Simulation summary

bulk layered hexagonal (P63/mmc) AlN by LDA on r2SCAN+rVV10 geometries (remark: not checked against measurements) => excess energy over wurtzite bulk (P63mc) 177.8 meV per cation